Computed values

| Formula | Case | Method | Remark | Peak absorption cross section at the oxygen K edge (1st peak out of 3) [Mb] | Cross section at the 2nd of 3 maxima in the O K-edge NEXAFS [Mb] | O K-edge absorption cross section at the 3rd of 3 peaks [Mb] |
|---|---|---|---|---|---|---|
| amorphous InGaZnO4 quenched at 270 K/ps | O atom (neighbours Ga at 1.86 Å (which has 5 O), Ga at 1.87 Å (3 O), Zn at 1.95 Å (5 O); 3.23 Å from the defect) at an O vacancy (charge 0; the missing O was bonded to 1 In, 2 Ga and 1 Zn; nearest metals Ga at 1.5 Å, Zn at 1.7 Å, Ga at 2.4 Å, In at 2.5 Å and In at 3.5 Å), 1 eV broadening, energy scale calibrated to ZnO's measured peak | r2SCAN with a full core hole | not checked against measurements; a learned potential made the glass | 1.18 | 0.55 | 0.53 |